DFT results

With vdW-DF-cx, we obtain for Ta₂Se₄S (Cm) (remark: doubtful: the cell and its end members may not have kept one structure) a Ta₂S₅–Ta₂Se₅ mixing energy (C2/m endmembers as reference) of 3.210 meV atom⁻¹.